Relaxed structures from a DFT study of an adlayer of atomic N on Si/Ti-terminated Ti5Si3(0001)

They can include metastable forms and reference structures, such as a clean host or a free molecule. Learned potentials proposed many of the starting structures, and made any amorphous part.

A slab (N12Si36Ti54, net moment 0.9 μB), relaxed in rev-vdW-DF2 with the first 48 atoms held:
102
Lattice="12.894 0 0 -6.447 11.1665 0 0 0 22.5" pbc="T T F"
Si 6.447 0.807 6
Si 2.525 1.458 6
Si 10.369 1.458 6
Ti 0 1.858 6
Ti 4.838 2.793 6
Ti 8.056 2.793 6
Si 0 4.529 6
Si 3.922 5.18 6
Si 8.972 5.18 6
Ti 6.447 5.58 6
Ti -1.609 6.515 6
Ti 1.609 6.515 6
Si 6.447 8.251 6
Si -2.525 8.902 6
Si 2.525 8.902 6
Ti 0 9.303 6
Ti -4.838 10.237 6
Ti 4.838 10.237 6
Ti 4.298 0 7.276
Ti 8.596 0 7.276
Ti -2.149 3.722 7.276
Ti 2.149 3.722 7.276
Ti -4.298 7.444 7.276
Ti 4.298 7.444 7.276
Ti 1.609 0.929 8.552
Ti 11.285 0.929 8.552
Ti 6.447 1.864 8.552
Si 3.922 2.264 8.552
Si 8.972 2.264 8.552
Si 0 2.915 8.552
Ti 4.838 4.651 8.552
Ti 8.056 4.651 8.552
Ti 0 5.586 8.552
Si -2.525 5.987 8.552
Si 2.525 5.987 8.552
Si 6.447 6.637 8.552
Ti -1.609 8.373 8.552
Ti 1.609 8.373 8.552
Ti 6.447 9.308 8.552
Si -3.922 9.709 8.552
Si 3.922 9.709 8.552
Si 0 10.36 8.552
Ti 4.298 0 9.829
Ti 8.596 0 9.829
Ti -2.149 3.722 9.829
Ti 2.149 3.722 9.829
Ti -4.298 7.444 9.829
Ti 4.298 7.444 9.829
Si 2.558 1.48 10.919
Si 2.507 8.902 10.923
Si 6.477 0.7 11.102
Si 10.276 1.496 11.067
Ti -0.022 1.743 11.087
Ti 4.922 2.843 11.1
Ti 7.982 2.851 11.051
Si 0.014 4.414 11.099
Si 9.061 5.227 11.099
Si 3.834 5.26 11.085
Ti 6.443 5.505 11.065
Ti -1.538 6.547 11.092
Ti 1.487 6.548 11.098
Si 6.435 8.157 11.06
Si -2.615 8.964 11.105
Ti -0.038 9.189 11.136
Ti -4.951 10.274 11.07
Ti 4.88 10.267 11.079
N 0.08 0.037 12.296
N 6.535 3.794 12.26
N -0.018 7.417 12.36
Ti 4.193 0.334 12.534
Ti 2.397 3.468 12.546
Ti -2.147 3.727 12.458
Ti 8.594 7.407 12.454
Ti 4.133 7.787 12.563
Ti 2.304 10.874 12.58
N 4.312 9.946 12.981
N 4.286 2.642 13.139
Ti 11.398 0.803 13.528
Ti 6.461 2.088 13.494
Si 9.096 2.101 13.533
Ti 4.987 4.609 13.476
Ti 0.012 5.645 13.536
Si 2.669 5.866 13.548
Si 6.352 6.831 13.542
Ti -1.519 8.269 13.536
Ti 6.402 9.453 13.516
Si -3.795 9.646 13.53
Si 0.037 3.016 13.582
Ti 7.84 4.553 13.717
Si -2.595 5.926 13.69
Ti 1.328 0.723 13.83
Ti 1.295 8.132 13.847
Si -0.028 10.517 13.808
N 5.326 0.624 14.299
N 7.843 2.829 14.576
N 6.324 5.373 14.594
Si 3.617 9.538 14.582
N -5.135 10.162 14.634
N -0.182 1.584 14.654
Si 3.904 1.691 14.7
N 1.343 6.409 14.651
N -0.221 9.02 14.695

A slab (N12Si36Ti54, net moment 1.1 μB), relaxed in rev-vdW-DF2 with the first 48 atoms held:
102
Lattice="12.894 0 0 -6.447 11.1665 0 0 0 22.5" pbc="T T F"
Si 6.447 0.807 6
Si 2.525 1.458 6
Si 10.369 1.458 6
Ti 0 1.858 6
Ti 4.838 2.793 6
Ti 8.056 2.793 6
Si 0 4.529 6
Si 3.922 5.18 6
Si 8.972 5.18 6
Ti 6.447 5.58 6
Ti -1.609 6.515 6
Ti 1.609 6.515 6
Si 6.447 8.251 6
Si -2.525 8.902 6
Si 2.525 8.902 6
Ti 0 9.303 6
Ti -4.838 10.237 6
Ti 4.838 10.237 6
Ti 4.298 0 7.276
Ti 8.596 0 7.276
Ti -2.149 3.722 7.276
Ti 2.149 3.722 7.276
Ti -4.298 7.444 7.276
Ti 4.298 7.444 7.276
Ti 1.609 0.929 8.552
Ti 11.285 0.929 8.552
Ti 6.447 1.864 8.552
Si 3.922 2.264 8.552
Si 8.972 2.264 8.552
Si 0 2.915 8.552
Ti 4.838 4.651 8.552
Ti 8.056 4.651 8.552
Ti 0 5.586 8.552
Si -2.525 5.987 8.552
Si 2.525 5.987 8.552
Si 6.447 6.637 8.552
Ti -1.609 8.373 8.552
Ti 1.609 8.373 8.552
Ti 6.447 9.308 8.552
Si -3.922 9.709 8.552
Si 3.922 9.709 8.552
Si 0 10.36 8.552
Ti 4.298 0 9.829
Ti 8.596 0 9.829
Ti -2.149 3.722 9.829
Ti 2.149 3.722 9.829
Ti -4.298 7.444 9.829
Ti 4.298 7.444 9.829
Si 9.014 5.199 10.901
Si 2.514 8.912 10.944
Si 2.571 1.47 11.022
Ti 1.479 6.558 11.033
Si 6.455 0.716 11.114
Si 10.268 1.54 11.095
Ti -0.023 1.757 11.098
Ti 4.872 2.853 11.114
Ti 7.937 2.865 11.059
Si -0.006 4.413 11.126
Si 3.8 5.292 11.113
Ti 6.431 5.487 11.054
Ti -1.516 6.55 11.097
Si 6.458 8.141 11.09
Si -2.623 8.914 11.097
Ti -0.041 9.221 11.076
Ti -4.94 10.254 11.089
Ti 4.904 10.292 11.064
N 0.09 0.044 12.295
N 6.433 3.783 12.251
N 0.014 7.468 12.274
Ti 4.175 7.835 12.544
Ti -2.222 11.162 12.457
Ti 2.341 3.581 12.57
Ti -2.325 4.028 12.646
Ti 2.349 10.891 12.557
Ti 8.802 7.068 12.661
N 4.347 9.996 12.959
N 4.231 2.849 13.412
Ti 0.149 5.694 13.388
Ti 11.388 0.843 13.528
Ti 6.324 2.071 13.464
Si 9.021 2.102 13.532
Ti 4.908 4.701 13.455
Si 2.653 5.989 13.494
Si 6.364 6.85 13.533
Ti -1.398 8.382 13.502
Ti 6.379 9.466 13.515
Si -0.023 3.081 13.56
Ti 1.401 8.291 13.601
Si -3.843 9.502 13.551
Si 0.03 10.56 13.747
Ti 1.319 0.707 13.824
Ti 7.679 4.474 13.789
N 9.333 5.373 13.879
N 5.218 0.545 14.222
Si -2.103 6.146 14.225
Si 3.773 1.538 14.568
N -0.173 1.642 14.628
N 7.714 2.709 14.59
N 6.202 5.434 14.622
Si 3.667 9.586 14.567
N -5.131 10.143 14.633
N -0.021 9.038 14.65

A slab (N12Si36Ti54, net moment 0.9 μB), relaxed in rev-vdW-DF2 with the first 48 atoms held:
102
Lattice="12.894 0 0 -6.447 11.1665 0 0 0 22.5" pbc="T T F"
Si 6.447 0.807 6
Si 2.525 1.458 6
Si 10.369 1.458 6
Ti 0 1.858 6
Ti 4.838 2.793 6
Ti 8.056 2.793 6
Si 0 4.529 6
Si 3.922 5.18 6
Si 8.972 5.18 6
Ti 6.447 5.58 6
Ti -1.609 6.515 6
Ti 1.609 6.515 6
Si 6.447 8.251 6
Si -2.525 8.902 6
Si 2.525 8.902 6
Ti 0 9.303 6
Ti -4.838 10.237 6
Ti 4.838 10.237 6
Ti 4.298 0 7.276
Ti 8.596 0 7.276
Ti -2.149 3.722 7.276
Ti 2.149 3.722 7.276
Ti -4.298 7.444 7.276
Ti 4.298 7.444 7.276
Ti 1.609 0.929 8.552
Ti 11.285 0.929 8.552
Ti 6.447 1.864 8.552
Si 3.922 2.264 8.552
Si 8.972 2.264 8.552
Si 0 2.915 8.552
Ti 4.838 4.651 8.552
Ti 8.056 4.651 8.552
Ti 0 5.586 8.552
Si -2.525 5.987 8.552
Si 2.525 5.987 8.552
Si 6.447 6.637 8.552
Ti -1.609 8.373 8.552
Ti 1.609 8.373 8.552
Ti 6.447 9.308 8.552
Si -3.922 9.709 8.552
Si 3.922 9.709 8.552
Si 0 10.36 8.552
Ti 4.298 0 9.829
Ti 8.596 0 9.829
Ti -2.149 3.722 9.829
Ti 2.149 3.722 9.829
Ti -4.298 7.444 9.829
Ti 4.298 7.444 9.829
Si 2.522 8.92 10.919
Ti 6.449 5.527 11.042
Si -2.58 8.886 11.017
Ti 4.913 10.289 11.025
Si 6.448 0.728 11.107
Si 2.584 1.448 11.073
Si 10.281 1.524 11.094
Ti -0.015 1.741 11.076
Ti 4.905 2.872 11.144
Ti 7.968 2.856 11.056
Si 9.051 5.223 11.064
Si 3.837 5.272 11.07
Ti -1.5 6.518 11.09
Ti 1.499 6.551 11.083
Si 6.431 8.159 11.059
Ti -0.015 9.209 11.115
Ti -4.92 10.223 11.107
Si 0.03 4.375 11.181
N 0.094 0.009 12.256
N 6.524 3.841 12.261
N 0.032 7.436 12.335
Ti 8.622 7.391 12.427
Ti -2.188 3.797 12.535
Ti 4.156 7.832 12.546
Ti -2.292 10.983 12.49
Ti 2.384 3.563 12.579
Ti 2.34 10.921 12.555
N 4.298 9.995 12.921
Ti 11.352 0.796 13.401
N 4.316 2.929 13.354
Ti 6.386 2.137 13.46
Ti 4.997 4.761 13.462
Si 2.676 5.944 13.546
Si 6.374 6.913 13.52
Ti -1.462 8.344 13.51
Si 9.066 2.126 13.579
Si 0.028 2.986 13.562
Ti 0.026 5.695 13.551
Ti 6.326 9.522 13.556
Ti 1.4 0.712 13.662
Ti 7.818 4.552 13.723
Si 0.004 10.552 13.737
Ti 1.338 8.184 13.827
Si -2.61 6.05 13.924
Si -3.857 9.466 13.857
N 5.224 0.594 14.134
N -3.267 7.766 14.174
Si 3.77 1.573 14.383
N 7.764 2.839 14.586
N 6.358 5.47 14.589
Si 3.689 9.595 14.564
N 1.35 6.461 14.655
N -0.132 9.086 14.683
N -5.198 10.242 14.697

A slab (N12Si36Ti54, net moment 1 μB), relaxed in rev-vdW-DF2 with the first 48 atoms held:
102
Lattice="12.894 0 0 -6.447 11.1665 0 0 0 22.5" pbc="T T F"
Si 6.447 0.807 6
Si 2.525 1.458 6
Si 10.369 1.458 6
Ti 0 1.858 6
Ti 4.838 2.793 6
Ti 8.056 2.793 6
Si 0 4.529 6
Si 3.922 5.18 6
Si 8.972 5.18 6
Ti 6.447 5.58 6
Ti -1.609 6.515 6
Ti 1.609 6.515 6
Si 6.447 8.251 6
Si -2.525 8.902 6
Si 2.525 8.902 6
Ti 0 9.303 6
Ti -4.838 10.237 6
Ti 4.838 10.237 6
Ti 4.298 0 7.276
Ti 8.596 0 7.276
Ti -2.149 3.722 7.276
Ti 2.149 3.722 7.276
Ti -4.298 7.444 7.276
Ti 4.298 7.444 7.276
Ti 1.609 0.929 8.552
Ti 11.285 0.929 8.552
Ti 6.447 1.864 8.552
Si 3.922 2.264 8.552
Si 8.972 2.264 8.552
Si 0 2.915 8.552
Ti 4.838 4.651 8.552
Ti 8.056 4.651 8.552
Ti 0 5.586 8.552
Si -2.525 5.987 8.552
Si 2.525 5.987 8.552
Si 6.447 6.637 8.552
Ti -1.609 8.373 8.552
Ti 1.609 8.373 8.552
Ti 6.447 9.308 8.552
Si -3.922 9.709 8.552
Si 3.922 9.709 8.552
Si 0 10.36 8.552
Ti 4.298 0 9.829
Ti 8.596 0 9.829
Ti -2.149 3.722 9.829
Ti 2.149 3.722 9.829
Ti -4.298 7.444 9.829
Ti 4.298 7.444 9.829
Si 10.325 1.484 10.926
Si 2.613 1.509 11.028
Ti 0.009 1.768 11.048
Si 6.468 8.182 11.033
Si -2.52 8.892 10.958
Ti 4.951 10.303 11.012
Si 6.441 0.702 11.113
Ti 4.902 2.835 11.08
Ti 7.943 2.85 11.124
Si -0.024 4.424 11.143
Si 3.864 5.226 11.117
Si 9.056 5.228 11.105
Ti 6.449 5.489 11.076
Ti -1.487 6.545 11.09
Ti 1.569 6.551 11.117
Ti 0.039 9.185 11.102
Ti -4.87 10.28 11.053
Si 2.649 9.003 11.23
N 0 0.045 12.17
N 6.379 3.753 12.329
Ti 2.13 3.686 12.414
N 0.053 7.403 12.39
Ti 4.436 7.47 12.465
Ti -4.231 7.687 12.525
Ti -2.357 10.952 12.528
Ti 8.779 0.385 12.674
Ti 10.492 3.37 12.654
N -4.249 10.082 13.079
Ti 6.531 9.475 13.323
Ti 1.484 0.863 13.479
Ti 6.249 1.977 13.499
Ti 7.828 4.731 13.486
Si -2.683 5.85 13.515
Si 3.875 9.652 13.512
Si 0.015 10.561 13.537
Ti 11.568 0.808 13.58
Si 3.731 2.11 13.579
Si 0.017 3.013 13.622
Si 2.775 5.875 13.576
Ti 0.094 5.736 13.709
Ti 1.502 8.249 13.701
Ti 5.023 4.498 13.768
Ti -1.34 8.165 13.763
N 9.929 1.648 13.925
Si 6.464 6.926 13.925
Si 8.533 2.524 14.295
N 7.626 8.152 14.377
N 0.125 1.474 14.635
N 4.988 2.816 14.648
N -1.433 6.468 14.621
N 1.535 6.579 14.642
Si -3.809 9.179 14.624
N 0.083 9.16 14.615
N 6.507 5.381 14.698

A slab (N13Si36Ti54, net moment 0.9 μB), relaxed in rev-vdW-DF2 with the first 48 atoms held:
103
Lattice="12.894 0 0 -6.447 11.1665 0 0 0 22.5" pbc="T T F"
Si 6.447 0.807 6
Si 2.525 1.458 6
Si 10.369 1.458 6
Ti 0 1.858 6
Ti 4.838 2.793 6
Ti 8.056 2.793 6
Si 0 4.529 6
Si 3.922 5.18 6
Si 8.972 5.18 6
Ti 6.447 5.58 6
Ti -1.609 6.515 6
Ti 1.609 6.515 6
Si 6.447 8.251 6
Si -2.525 8.902 6
Si 2.525 8.902 6
Ti 0 9.303 6
Ti -4.838 10.237 6
Ti 4.838 10.237 6
Ti 4.298 0 7.276
Ti 8.596 0 7.276
Ti -2.149 3.722 7.276
Ti 2.149 3.722 7.276
Ti -4.298 7.444 7.276
Ti 4.298 7.444 7.276
Ti 1.609 0.929 8.552
Ti 11.285 0.929 8.552
Ti 6.447 1.864 8.552
Si 3.922 2.264 8.552
Si 8.972 2.264 8.552
Si 0 2.915 8.552
Ti 4.838 4.651 8.552
Ti 8.056 4.651 8.552
Ti 0 5.586 8.552
Si -2.525 5.987 8.552
Si 2.525 5.987 8.552
Si 6.447 6.637 8.552
Ti -1.609 8.373 8.552
Ti 1.609 8.373 8.552
Ti 6.447 9.308 8.552
Si -3.922 9.709 8.552
Si 3.922 9.709 8.552
Si 0 10.36 8.552
Ti 4.298 0 9.829
Ti 8.596 0 9.829
Ti -2.149 3.722 9.829
Ti 2.149 3.722 9.829
Ti -4.298 7.444 9.829
Ti 4.298 7.444 9.829
Si 2.56 1.479 10.909
Si 2.516 8.904 10.946
Ti -4.949 10.294 11.047
Si 6.479 0.703 11.089
Si 10.283 1.504 11.06
Ti -0.015 1.754 11.071
Ti 4.935 2.842 11.08
Ti 7.986 2.854 11.052
Si 0.016 4.418 11.093
Si 9.056 5.238 11.135
Si 3.837 5.255 11.086
Ti 6.437 5.522 11.103
Ti -1.545 6.548 11.092
Ti 1.485 6.546 11.083
Si 6.433 8.179 11.053
Si -2.62 8.962 11.119
Ti -0.037 9.194 11.142
Ti 4.876 10.273 11.113
N 0.075 0.051 12.278
N 6.556 3.795 12.272
N -0.012 7.414 12.356
Ti 4.215 0.346 12.539
Ti 2.387 3.455 12.524
Ti -2.135 3.731 12.452
Ti 8.527 7.424 12.485
Ti 4.187 7.714 12.534
Ti 2.287 10.932 12.556
N 4.289 2.6 13.066
N 4.225 10.067 13.102
Ti 11.411 0.866 13.489
Ti 6.492 2.054 13.487
Si 9.116 2.11 13.535
Ti 4.996 4.536 13.476
Ti 0.007 5.646 13.519
Si 2.673 5.828 13.517
Ti -1.501 8.267 13.54
Ti 6.457 9.486 13.503
Si -3.774 9.66 13.527
Si 0.041 3.028 13.587
Ti 7.857 4.511 13.747
Si -2.616 5.934 13.662
Ti 1.343 0.755 13.82
Si 6.374 6.818 13.815
Si -0.025 10.512 13.807
Ti 1.311 8.094 13.861
N 5.329 0.63 14.3
N 5.256 8.07 14.307
N 7.86 2.808 14.593
N 1.361 6.38 14.641
N -5.089 10.206 14.63
N -0.174 1.589 14.656
Si 3.928 1.748 14.685
N 6.303 5.295 14.654
N -0.193 9.021 14.699
Si 3.83 9.15 14.657

A slab (N13Si36Ti54, net moment 1 μB), relaxed in rev-vdW-DF2 with the first 48 atoms held:
103
Lattice="12.894 0 0 -6.447 11.1665 0 0 0 22.5" pbc="T T F"
Si 6.447 0.807 6
Si 2.525 1.458 6
Si 10.369 1.458 6
Ti 0 1.858 6
Ti 4.838 2.793 6
Ti 8.056 2.793 6
Si 0 4.529 6
Si 3.922 5.18 6
Si 8.972 5.18 6
Ti 6.447 5.58 6
Ti -1.609 6.515 6
Ti 1.609 6.515 6
Si 6.447 8.251 6
Si -2.525 8.902 6
Si 2.525 8.902 6
Ti 0 9.303 6
Ti -4.838 10.237 6
Ti 4.838 10.237 6
Ti 4.298 0 7.276
Ti 8.596 0 7.276
Ti -2.149 3.722 7.276
Ti 2.149 3.722 7.276
Ti -4.298 7.444 7.276
Ti 4.298 7.444 7.276
Ti 1.609 0.929 8.552
Ti 11.285 0.929 8.552
Ti 6.447 1.864 8.552
Si 3.922 2.264 8.552
Si 8.972 2.264 8.552
Si 0 2.915 8.552
Ti 4.838 4.651 8.552
Ti 8.056 4.651 8.552
Ti 0 5.586 8.552
Si -2.525 5.987 8.552
Si 2.525 5.987 8.552
Si 6.447 6.637 8.552
Ti -1.609 8.373 8.552
Ti 1.609 8.373 8.552
Ti 6.447 9.308 8.552
Si -3.922 9.709 8.552
Si 3.922 9.709 8.552
Si 0 10.36 8.552
Ti 4.298 0 9.829
Ti 8.596 0 9.829
Ti -2.149 3.722 9.829
Ti 2.149 3.722 9.829
Ti -4.298 7.444 9.829
Ti 4.298 7.444 9.829
Si 2.557 1.474 10.902
Si 2.519 8.91 10.954
Si 6.471 0.691 11.064
Si 10.298 1.501 11.053
Ti -0.005 1.753 11.06
Ti 4.968 2.845 11.069
Ti 7.989 2.829 11.106
Si 0.028 4.417 11.082
Si 3.844 5.244 11.094
Si 9.055 5.241 11.13
Ti 6.44 5.527 11.099
Ti -1.543 6.542 11.079
Ti 1.498 6.548 11.088
Si 6.431 8.182 11.062
Si -2.62 8.957 11.123
Ti -0.046 9.181 11.11
Ti -4.941 10.293 11.057
Ti 4.873 10.275 11.134
N 0.072 0.05 12.279
N 6.575 3.8 12.29
N -0.021 7.392 12.346
Ti -2.112 3.75 12.426
Ti 4.178 0.386 12.55
Ti 2.415 3.402 12.54
Ti 8.525 7.431 12.492
Ti 4.173 7.72 12.54
Ti 2.322 10.968 12.649
N 4.436 2.466 12.963
N 4.231 10.077 13.174
Ti 11.436 0.881 13.477
Ti 4.982 4.467 13.513
Ti -0.002 5.637 13.505
Si 2.672 5.808 13.513
Ti -1.53 8.227 13.536
Ti 6.458 9.494 13.523
Ti 6.549 1.936 13.6
Si 9.189 2.202 13.578
Si 0.06 3.033 13.57
Si -3.77 9.676 13.553
Si -0.218 10.428 13.649
Ti 7.85 4.531 13.718
Si -2.621 5.921 13.659
Ti 1.366 0.789 13.796
Si 6.368 6.812 13.816
Ti 1.283 8.075 13.871
N 7.566 0.298 14.027
N 5.261 8.054 14.32
N -0.159 1.599 14.646
Si 3.727 2.171 14.589
N 7.94 2.877 14.62
N 6.283 5.283 14.637
N 1.354 6.355 14.632
N -5.096 10.226 14.633
N -0.216 8.999 14.682
Si 3.83 9.089 14.702

A slab (N13Si36Ti54, net moment 1 μB), relaxed in rev-vdW-DF2 with the first 48 atoms held:
103
Lattice="12.894 0 0 -6.447 11.1665 0 0 0 22.5" pbc="T T F"
Si 6.447 0.807 6
Si 2.525 1.458 6
Si 10.369 1.458 6
Ti 0 1.858 6
Ti 4.838 2.793 6
Ti 8.056 2.793 6
Si 0 4.529 6
Si 3.922 5.18 6
Si 8.972 5.18 6
Ti 6.447 5.58 6
Ti -1.609 6.515 6
Ti 1.609 6.515 6
Si 6.447 8.251 6
Si -2.525 8.902 6
Si 2.525 8.902 6
Ti 0 9.303 6
Ti -4.838 10.237 6
Ti 4.838 10.237 6
Ti 4.298 0 7.276
Ti 8.596 0 7.276
Ti -2.149 3.722 7.276
Ti 2.149 3.722 7.276
Ti -4.298 7.444 7.276
Ti 4.298 7.444 7.276
Ti 1.609 0.929 8.552
Ti 11.285 0.929 8.552
Ti 6.447 1.864 8.552
Si 3.922 2.264 8.552
Si 8.972 2.264 8.552
Si 0 2.915 8.552
Ti 4.838 4.651 8.552
Ti 8.056 4.651 8.552
Ti 0 5.586 8.552
Si -2.525 5.987 8.552
Si 2.525 5.987 8.552
Si 6.447 6.637 8.552
Ti -1.609 8.373 8.552
Ti 1.609 8.373 8.552
Ti 6.447 9.308 8.552
Si -3.922 9.709 8.552
Si 3.922 9.709 8.552
Si 0 10.36 8.552
Ti 4.298 0 9.829
Ti 8.596 0 9.829
Ti -2.149 3.722 9.829
Ti 2.149 3.722 9.829
Ti -4.298 7.444 9.829
Ti 4.298 7.444 9.829
Si 10.307 1.492 10.904
Si -2.521 8.894 10.945
Si 2.602 1.501 11.031
Si 6.465 8.181 11.029
Si 6.443 0.701 11.11
Ti -0.007 1.759 11.072
Ti 4.906 2.833 11.073
Ti 7.939 2.852 11.113
Si -0.023 4.421 11.128
Si 3.869 5.224 11.093
Si 9.055 5.228 11.107
Ti 6.452 5.499 11.086
Ti -1.483 6.545 11.086
Ti 1.567 6.54 11.125
Ti 0.033 9.185 11.107
Ti -4.884 10.275 11.088
Ti 4.933 10.312 11.065
Si 2.62 8.971 11.151
N 12.854 0.035 12.249
N 6.382 3.747 12.325
Ti 2.151 3.71 12.398
N 0.055 7.4 12.391
Ti 4.409 7.456 12.441
Ti -4.216 7.694 12.532
Ti -2.351 10.936 12.527
Ti 8.777 0.406 12.663
Ti 10.471 3.331 12.674
N -4.243 10.059 13.087
Ti 1.504 0.873 13.464
Ti 6.253 1.967 13.497
Si 3.734 2.108 13.547
Ti 7.831 4.704 13.488
Si -2.679 5.831 13.497
Ti 6.463 9.478 13.489
Si 0.02 10.551 13.534
Si 0.02 3.044 13.578
Si 2.767 5.877 13.588
Si 3.81 9.636 13.565
Ti 0.091 5.73 13.706
Ti 1.494 8.233 13.716
Ti 11.611 0.757 13.809
Ti 5.021 4.485 13.757
Ti -1.345 8.158 13.772
N 9.963 1.681 13.936
Si 6.452 6.889 13.884
Si 8.528 2.491 14.316
N 7.656 8.075 14.338
N 4.982 2.803 14.636
N -1.444 6.456 14.615
Si -3.823 9.163 14.641
N 0.077 9.157 14.621
N 5.138 10.182 14.635
N 0.241 1.608 14.651
N 6.507 5.356 14.687
N 1.52 6.57 14.655

A slab (N18Si36Ti54, net moment 0.9 μB), relaxed in rev-vdW-DF2 with the first 48 atoms held:
108
Lattice="12.894 0 0 -6.447 11.1665 0 0 0 22.5" pbc="T T F"
Si 6.447 0.807 6
Si 2.525 1.458 6
Si 10.369 1.458 6
Ti 0 1.858 6
Ti 4.838 2.793 6
Ti 8.056 2.793 6
Si 0 4.529 6
Si 3.922 5.18 6
Si 8.972 5.18 6
Ti 6.447 5.58 6
Ti -1.609 6.515 6
Ti 1.609 6.515 6
Si 6.447 8.251 6
Si -2.525 8.902 6
Si 2.525 8.902 6
Ti 0 9.303 6
Ti -4.838 10.237 6
Ti 4.838 10.237 6
Ti 4.298 0 7.276
Ti 8.596 0 7.276
Ti -2.149 3.722 7.276
Ti 2.149 3.722 7.276
Ti -4.298 7.444 7.276
Ti 4.298 7.444 7.276
Ti 1.609 0.929 8.552
Ti 11.285 0.929 8.552
Ti 6.447 1.864 8.552
Si 3.922 2.264 8.552
Si 8.972 2.264 8.552
Si 0 2.915 8.552
Ti 4.838 4.651 8.552
Ti 8.056 4.651 8.552
Ti 0 5.586 8.552
Si -2.525 5.987 8.552
Si 2.525 5.987 8.552
Si 6.447 6.637 8.552
Ti -1.609 8.373 8.552
Ti 1.609 8.373 8.552
Ti 6.447 9.308 8.552
Si -3.922 9.709 8.552
Si 3.922 9.709 8.552
Si 0 10.36 8.552
Ti 4.298 0 9.829
Ti 8.596 0 9.829
Ti -2.149 3.722 9.829
Ti 2.149 3.722 9.829
Ti -4.298 7.444 9.829
Ti 4.298 7.444 9.829
Si 2.536 1.463 10.847
Si 8.983 5.185 10.848
Si 2.536 8.907 10.847
Si 6.455 0.763 11.018
Si 0.008 4.486 11.018
Si 6.455 8.208 11.018
Si 10.302 1.524 11.107
Ti 4.899 2.825 11.103
Ti 7.939 2.883 11.137
Si 3.855 5.247 11.107
Ti -1.548 6.547 11.104
Ti 1.492 6.606 11.137
Si -2.592 8.969 11.107
Ti -4.955 10.328 11.138
Ti 4.899 10.269 11.103
Ti -0.001 1.838 11.471
Ti 6.446 5.56 11.472
Ti -0.001 9.282 11.472
N 0.01 0.005 12.434
N 6.457 3.727 12.434
N 0.01 7.45 12.434
Ti 4.112 0.288 12.531
Ti 2.308 3.481 12.472
Ti 10.559 4.01 12.531
Ti -4.14 7.204 12.473
Ti 4.112 7.733 12.531
Ti 2.307 10.926 12.473
N 4.129 2.409 13.014
N -2.318 6.131 13.014
N 4.129 9.853 13.014
N 0.844 2.718 13.323
N 7.29 6.439 13.322
N 0.843 10.162 13.322
Ti 6.411 1.927 13.511
Si 9.096 2.1 13.547
Ti -0.036 5.65 13.511
Si 2.649 5.822 13.547
Ti 6.411 9.372 13.511
Si -3.798 9.544 13.547
Ti 11.203 0.522 13.661
Ti 4.756 4.244 13.661
Ti -1.691 7.966 13.661
Ti 1.125 0.651 14.082
Ti 7.572 4.372 14.081
Ti 1.125 8.095 14.081
Si -0.647 2.768 14.173
Si 5.799 6.49 14.173
Si -0.648 10.213 14.173
N 5.195 0.604 14.452
N -1.252 4.326 14.452
N 5.195 8.048 14.452
Si 3.736 1.673 14.687
N 7.783 2.566 14.665
Si -2.711 5.395 14.687
N 1.336 6.288 14.665
Si 3.736 9.117 14.687
N -5.111 10.011 14.665
N -0.534 1.271 15.009
N 5.913 4.994 15.01
N -0.534 8.716 15.009

A slab (N18Si36Ti54, net moment 0.9 μB), relaxed in rev-vdW-DF2 with the first 48 atoms held:
108
Lattice="12.894 0 0 -6.447 11.1665 0 0 0 22.5" pbc="T T F"
Si 6.447 0.807 6
Si 2.525 1.458 6
Si 10.369 1.458 6
Ti 0 1.858 6
Ti 4.838 2.793 6
Ti 8.056 2.793 6
Si 0 4.529 6
Si 3.922 5.18 6
Si 8.972 5.18 6
Ti 6.447 5.58 6
Ti -1.609 6.515 6
Ti 1.609 6.515 6
Si 6.447 8.251 6
Si -2.525 8.902 6
Si 2.525 8.902 6
Ti 0 9.303 6
Ti -4.838 10.237 6
Ti 4.838 10.237 6
Ti 4.298 0 7.276
Ti 8.596 0 7.276
Ti -2.149 3.722 7.276
Ti 2.149 3.722 7.276
Ti -4.298 7.444 7.276
Ti 4.298 7.444 7.276
Ti 1.609 0.929 8.552
Ti 11.285 0.929 8.552
Ti 6.447 1.864 8.552
Si 3.922 2.264 8.552
Si 8.972 2.264 8.552
Si 0 2.915 8.552
Ti 4.838 4.651 8.552
Ti 8.056 4.651 8.552
Ti 0 5.586 8.552
Si -2.525 5.987 8.552
Si 2.525 5.987 8.552
Si 6.447 6.637 8.552
Ti -1.609 8.373 8.552
Ti 1.609 8.373 8.552
Ti 6.447 9.308 8.552
Si -3.922 9.709 8.552
Si 3.922 9.709 8.552
Si 0 10.36 8.552
Ti 4.298 0 9.829
Ti 8.596 0 9.829
Ti -2.149 3.722 9.829
Ti 2.149 3.722 9.829
Ti -4.298 7.444 9.829
Ti 4.298 7.444 9.829
Si 2.555 1.476 10.863
Si 8.965 5.185 10.922
Si 2.538 8.902 10.858
Si 6.452 0.752 11
Si 0.003 4.511 11.038
Si 10.334 1.508 11.099
Ti 4.915 2.824 11.107
Ti 7.981 2.82 11.073
Si 3.853 5.25 11.057
Ti -1.575 6.57 11.095
Si 6.463 8.157 11.061
Si -2.631 8.964 11.126
Ti 4.912 10.248 11.105
Ti -4.955 10.335 11.139
Ti 6.421 5.473 11.154
Ti 1.491 6.609 11.189
Ti 0.022 1.858 11.453
Ti -0.013 9.298 11.452
N 6.543 3.708 12.305
N 0.032 0.007 12.43
N -0.003 7.516 12.44
Ti 4.144 0.262 12.489
Ti -2.307 4.019 12.534
Ti 8.626 7.257 12.48
Ti 4.177 7.694 12.521
Ti 2.316 10.921 12.467
Ti 2.398 3.536 12.614
N 4.246 2.421 13.009
N -2.332 6.166 12.974
N 4.123 9.839 12.994
N 0.84 2.704 13.236
N 0.83 10.219 13.333
Ti 6.435 1.929 13.453
Si 9.132 2.076 13.51
Ti -0.095 5.755 13.534
Ti 11.244 0.515 13.63
Ti 4.979 4.457 13.561
Ti -1.759 7.998 13.637
Ti 6.468 9.373 13.55
Si -3.81 9.568 13.564
Si 2.562 6.015 13.69
Si 6.391 6.704 13.796
Ti 7.779 4.344 13.872
Ti 1.163 0.69 14.06
Si -0.623 2.793 14.137
N 3.164 4.472 14.147
Ti 1.035 8.221 14.132
Si -0.688 10.247 14.152
N 5.276 7.966 14.307
N -1.242 4.344 14.412
N 5.208 0.638 14.458
Si 3.775 1.687 14.647
N 7.807 2.587 14.599
N 6.303 5.237 14.729
Si -2.687 5.479 14.657
N 1.227 6.439 14.734
Si 3.879 9.078 14.684
N -5.085 10.085 14.708
N -0.511 1.303 14.976
N -0.599 8.776 15.019
